Computed values

formula; system; method; remark; clamped-ion piezoelectric constant e33 [C/m²]; internal-strain part of the piezoelectric constant e33 [C/m²]; clamped-ion elastic constant C33 [GPa]
polar orthorhombic (Pca21) Hf0.5Zr0.5O2 with Sn on 6.25% of the cation sites; (111) layer strained biaxially by -2%, random alloy modelled by a single Hf15Zr15Sn2O64 SQS, no domain walls, long axis as 1 and polarization direction as 3, fluorite taken as the nonpolar reference; r2SCAN+rVV10; -; 0.63; -2.66; 458
polar Pca2₁ phase of HfO2 with 6.25 cat.% La and 6.25 cat.% P; fully relaxed (zero stress), one Hf28La2P2O64 SQS realization, single ferroelectric domain, Voigt axes 1 ∥ long lattice vector and 3 ∥ P counted from fluorite; r2SCAN+rVV10; the polar phase is strongly distorted; 0.44; -2.45; 447